Computed values

Calculations on C₁₁H₁₁NOS₂ [No. 2] with r2SCAN+rVV10 yield a distance to the next valence band of 0.19 eV.
With r2SCAN, we obtain for Ra₃Si₆O₁₂N₂ [No. 147] a distance to the next valence band of 0.01 eV.
Calculations on BiAlO₃ [No. 15] with r2SCAN yield a distance to the next valence band of 0.03 eV.
With r2SCAN, we obtain for CaMg₂Ti₂O₇ [No. 36] a distance to the next valence band of 0.01 eV.
With r2SCAN, we obtain for CsBiMo₂O₈ [No. 147] a distance to the next valence band of 0.54 eV.
With r2SCAN+rVV10, we obtain for K2AuBr7 [I4/mmm] a distance to the next valence band of 0.00 eV.
Calculations on BaCaHg₂F₈ [No. 119] with r2SCAN yield a distance to the next valence band of 0.00 eV.
Calculations on FrZnGaF₆ [No. 74] with r2SCAN yield a distance to the next valence band of 0.70 eV.